Computed values

r2SCAN gives Rb2SBr4I2 in #12 a mean distance from the S site to its 6 nearest neighbours of 2.589 Å. r2SCAN predicts that In3Al2SbS6 in #12 has a mean distance from the S site to its 6 nearest neighbours of 2.866 Å. r2SCAN predicts that Ca3Sn2PbS6 in #12 has a mean distance from the S site to its 6 nearest neighbours of 2.896 Å. HSE06 gives SrSnS2 in #8 a mean distance from the S site to its 6 nearest neighbours of 3.006 Å. r2SCAN gives Ba2SrCaS4 in #10 a mean distance from the S site to its 6 nearest neighbours of 3.079 Å. r2SCAN gives Na2BiInS4 in P2/m a mean distance from the S site to its 6 nearest neighbours of 2.828 Å. r2SCAN predicts that Rb2AcYS4 in P2/m has a mean distance from the S site to its 6 nearest neighbours of 3.142 Å. r2SCAN predicts that KNaYScS4 in #10 has a mean distance from the S site to its 6 nearest neighbours of 2.874 Å. HSE06 predicts that SrPb5S6 in #12 has a mean distance from the S site to its 6 nearest neighbours of 2.992 Å. r2SCAN gives In2BiSbS4 in #10 a mean distance from the S site to its 6 nearest neighbours of 2.943 Å.